Simulation summary

AsHgP (No. 8) was studied in r2SCAN+rVV10, where its reflectivity at 450 nm equals 44 %, its reflectivity at 550 nm equals 42 %, its reflectivity at 633 nm equals 41 % and its reflectivity at 650 nm equals 41 %.
Zr5In4Al (P4/mmm) was studied in r2SCAN, where its reflectivity at 450 nm equals 46 %, its reflectivity at 550 nm equals 45 %, its reflectivity at 633 nm equals 48 % and its reflectivity at 650 nm equals 49 %.
Within r2SCAN, NbZn4Zr (No. 216) is found to have a reflectivity at 450 nm of 46 %, a reflectivity at 550 nm of 52 %, a reflectivity at 633 nm of 52 % and a reflectivity at 650 nm of 53 %.
Cu4Ga3SnSr2 (No. 115) was studied in r2SCAN, where its reflectivity at 450 nm equals 60 %, its reflectivity at 550 nm equals 67 %, its reflectivity at 633 nm equals 72 % and its reflectivity at 650 nm equals 73 %.